Calculated properties

AuGeSc (space group #186), +3% biaxial strain in (11-20), no Poisson relaxation by DFT-r2SCAN (remark: doubtful: the average over energy may be far from the value at the Fermi level itself, and can even change the other way) -> DOS near EF (about ±0.2 eV) 0.349 states/eV per atom
CdPbSbCl (space group P3m1) by DFT (LDA) -> DOS near EF (about ±0.2 eV) 0.357 states/eV per atom
Mo, -1.2% uniaxial strain parallel to [111] by PW91 -> DOS near EF (about ±0.2 eV) 0.618 states/eV per atom, Fermi velocity averaged over the Fermi surface 8.098 10⁵ m/s
NbS2, ultrathin sheet by DFT-PBEsol -> DOS near EF (about ±0.2 eV) 0.838 states/eV per atom
V5CN4 (space group R-3m), at 9 GPa by DFT-PBEsol -> DOS near EF (about ±0.2 eV) 0.700 states/eV per atom
Ag3CuNi2Sn2 (space group #6) by vdW-DF-cx -> DOS near EF (about ±0.2 eV) 0.452 states/eV per atom
Be3CoMnZn3 (space group #115) by DFT-r2SCAN -> DOS near EF (about ±0.2 eV) 0.401 states/eV per atom, electron spin polarization in an energy window around EF -19.95 %, largest single-site spin moment (m_max) 3.015 μ_B
N2NbV (space group #156) by DFT-PBE -> DOS near EF (about ±0.2 eV) 0.555 states/eV per atom, Fermi velocity averaged over the Fermi surface 2.639 10⁵ m/s
Ta3SiC4 (space group P-43m), +2% uniaxial strain along [001] by DFT-r2SCAN -> DOS near EF (about ±0.2 eV) 0.500 states/eV per atom, elastic strain energy 2.923 meV/atom, uniaxial stress (tension positive) 3.693 GPa
TaTe4W (space group #187), -3% equibiaxial strain in (0001) by DFT-r2SCAN -> DOS near EF (about ±0.2 eV) 0.597 states/eV per atom
rocksalt SSc (space group #225), -1% equibiaxial strain in (001) by DFT (LDA) -> DOS near EF (about ±0.2 eV) 0.530 states/eV per atom, Fermi velocity averaged over the Fermi surface 7.187 10⁵ m/s
Ni3Cu3Sn2 (space group P-6m2), +4.5% shear strain between [11-20] and [1-100] by DFT-PBEsol -> DOS near EF (about ±0.2 eV) 0.516 states/eV per atom, elastic strain energy 3.916 meV/atom, shear component of the stress tensor 2.193 GPa
MoReSe4, sheet by WC -> DOS near EF (about ±0.2 eV) 0.409 states/eV per atom
L12 InLa3 (space group #221) by DFT (LDA) -> DOS near EF (about ±0.2 eV) 1.276 states/eV per atom, Fermi velocity averaged over the Fermi surface 3.398 10⁵ m/s, polycrystalline shear modulus in the Voigt-Reuss-Hill approximation 20.47 GPa, VRH Young's modulus 53.40 GPa, C11 64.67 GPa, C12 35.95 GPa
LaO6RuTi2 (space group #8) by DFT-PBE -> DOS near EF (about ±0.2 eV) 0.229 states/eV per atom, electron spin polarization in an energy window around EF -99.52 %, largest single-site spin moment (m_max) 2.635 μ_B
Au5Sn (space group R32), +0.75% biaxial strain in the (0001) plane by LAK -> DOS near EF (about ±0.2 eV) 0.270 states/eV per atom
S2V, ultrathin sheet, uniaxial strain εyy = +1.5%, y in-plane and ⊥ shortest lattice vector by DFT (LDA) -> DOS near EF (about ±0.2 eV) 0.772 states/eV per atom, elastic strain energy 1.889 meV/atom, uniaxial membrane stress (negative in compression) 1.497 N/m
As2Ru2Sr (space group #139) by optB88-vdW -> DOS near EF (about ±0.2 eV) 0.375 states/eV per atom
CdTe2Zn (space group #123) by SCAN -> DOS near EF (about ±0.2 eV) 0.450 states/eV per atom, Fermi velocity averaged over the Fermi surface 5.054 10⁵ m/s
FeMnNi2 (space group #47) by DFT-PBEsol -> DOS near EF (about ±0.2 eV) 0.898 states/eV per atom, electron spin polarization in an energy window around EF -44.30 %, largest single-site spin moment (m_max) 3.284 μ_B
α-AuF6O2, at a pressure of 3 GPa by r²SCAN+rVV10 (remark: doubtful: the average over energy may be far from the value at the Fermi level itself, and can even change the other way) -> DOS near EF (about ±0.2 eV) 0.721 states/eV per atom
NV (space group #225) by DFT-PBE -> DOS near EF (about ±0.2 eV) 0.867 states/eV per atom, Fermi velocity averaged over the Fermi surface 4.270 10⁵ m/s, polycrystalline shear modulus in the Voigt-Reuss-Hill approximation 158.8 GPa, VRH Young's modulus 407.8 GPa, C11 610.5 GPa, C12 166.4 GPa; vs lab value: shear modulus 159 GPa (isotropic average), Young's modulus 380 GPa (cubic, 298 K); NV (cubic, Fm-3m): C11 530 GPa (epitaxial single-crystal film on MgO(001), 1.2 um thick, SAW velocity directional variation), C12 121 GPa (epitaxial single-crystal film on MgO(001), 1.2 um thick, SAW velocity directional variation)
B2 HfRu (space group #221) by revPBE -> DOS near EF (about ±0.2 eV) 0.226 states/eV per atom, Fermi velocity averaged over the Fermi surface 7.278 10⁵ m/s
Au3Pd3Sn2 (space group #25), -2.4% biaxial strain in (001), no Poisson relaxation by DFT-r2SCAN -> DOS near EF (about ±0.2 eV) 0.357 states/eV per atom, average in-plane normal stress (+ tensile, − compressive) -8.481 GPa
GePd4Si3 (space group #146) by DFT-PBE -> DOS near EF (about ±0.2 eV) 0.306 states/eV per atom
Cd4La (space group #139), shear strain of +5.4% between the [100] and [001] directions by DFT-r2SCAN -> DOS near EF (about ±0.2 eV) 0.698 states/eV per atom, elastic strain energy 5.708 meV/atom, shear component of the stress tensor 1.358 GPa
Mo2N4NbZr (space group #65), constrained to the ZrTi2NbN4 lattice by DFT-PBEsol -> DOS near EF (about ±0.2 eV) 0.577 states/eV per atom
NiSi2 (space group Fm-3m), +2% uniaxial strain along [111], other dimensions held by DFT-PBE -> DOS near EF (about ±0.2 eV) 0.312 states/eV per atom, Fermi velocity averaged over the Fermi surface 6.772 10⁵ m/s, elastic strain energy 3.932 meV/atom, uniaxial stress (tension positive) 4.571 GPa
GeTa (space group #194) by DFT-PBEsol -> DOS near EF (about ±0.2 eV) 0.818 states/eV per atom, Fermi velocity averaged over the Fermi surface 4.214 10⁵ m/s
GePdPt3Si3 (space group #6), -2% uniaxial strain parallel to [100] by DFT-PBE -> DOS near EF (about ±0.2 eV) 0.238 states/eV per atom
C2TaW (space group #123) by rSCAN -> DOS near EF (about ±0.2 eV) 0.389 states/eV per atom, Fermi velocity averaged over the Fermi surface 8.490 10⁵ m/s
Al5AuW2 (space group #123), +1.5% equibiaxial strain in (001) by RPBE (remark: doubtful) -> DOS near EF (about ±0.2 eV) 0.194 states/eV per atom